At the SevenNet-0 (machine-learned potential) level, Mg2CdZn5O8 (R3m) (-0.75% biaxial strain in the (0001) plane) shows a volume of 12.8 Å³ per atom.

According to PBE, AsBInSb (R3m) has a volume of 22.1 Å³ per atom.